ordered Ga0.2Al0.8P (I-4), +1% biaxial strain in the (110) plane, other dimensions held; DD-PBE0; computed minimum direct band gap: 2.748 eV
NiZrO3 (R-3), +1.5% biaxial strain in the (10-10) plane, other dimensions held; rigid-ion Morse (force field); lowest Γ-point phonon frequency excluding acoustic modes (imaginary reported as negative): 130.2 cm⁻¹
Ba2AuP (Fm-3m); PET-OMAD-S (machine-learned potential) (remark: without LO-TO splitting); highest optical phonon frequency at Γ: 143 cm⁻¹
Sn2Ta3SbO12 (P1); MACE-MPA-0 (machine-learned potential); vt (polycrystal): 2.785 km/s; Debye temperature ΘD from the average sound velocity: 386.7 K
FrGaO2 (I-42d); DFT-r2SCAN; computed minimum direct band gap: 3.558 eV
Mg2Zn2S3Te (Amm2), at 3 GPa; DFT-HSE06; lattice constant a: 3.963 angstrom; lattice parameter b: 8.029 angstrom; c: 11.32 angstrom; mass density: 3.719 g/cm3; mean NN distance: 2.399 angstrom; d_min(S–first shell): 2.351 angstrom
Li2InI3 (P-4m2), at 4 GPa; DFT-r2SCAN (remark: without LO-TO splitting); highest optical phonon frequency at Γ: 427 cm⁻¹
CaCdHgF6 (Imm2), on the lattice of SrCaHgF6; DFT-r2SCAN; lowest Γ-point phonon frequency excluding acoustic modes (imaginary reported as negative): 54.30 cm⁻¹; mean high-frequency relative permittivity: 2.687; static refractive index n(0) averaged over directions: 1.639
YLuO3 (Pnma), +3% biaxial strain in the (001) plane; DFT-PBEsol (remark: without LO-TO splitting); highest optical phonon frequency at Γ: 625 cm⁻¹
ordered Cd0.25Zn0.75Se (Pm), on the lattice of MgZn3Se4; DFT-r2SCAN (remark: without LO-TO splitting); highest optical phonon frequency at Γ: 233 cm⁻¹
Rb2InGaS4 (P2/m); DFT-r2SCAN; avg. NN distance at the Ga site (6 neighbors): 2.546 angstrom
RbLiGeF6 (P312); PET-MAD-S 1.6 (machine-learned potential); formation energy per atom: -3.0 eV atom⁻¹
MgScCu2 (Fm-3m); DFT-PBEsol; DOS within ~0.2 eV of EF: 0.690 states/eV per atom; average vF: 4.879 10⁵ m/s; Voigt–Reuss–Hill shear modulus: 40.73 GPa; polycrystalline Young's modulus (Hill): 106.0 GPa; elastic stiffness c11: 122.7 GPa; elastic stiffness c12: 72.20 GPa
MgGeN2 (I-42d); revTPSS; CBM effective mass: 0.22 m₀
In2AlGaO6 (Cm); rVV10; formation energy per atom: -2.1 eV atom⁻¹
ScSbO4 (C2/m); SevenNet-l3i5 (machine-learned potential); cell volume per atom: 14 Å^3/atom